We ran rev-vdW-DF2 on the reaction Co(acac)3* → Co(acac)2* + acac* on Co/Si-terminated CoSi2(110) (acac: acetylacetonate) (remark: DFT didn't follow the whole path) and found that its r(Co···O) of the scissile bond in the transition structure is 3.01 Å, its magnitude of the TS imaginary frequency with the slab atoms held fixed is 109 1/cm, its transition-state net Bader charge of the adsorbate is -2.76 e and its zero-point vibrational energy correction to the forward reaction barrier is -0.07 eV.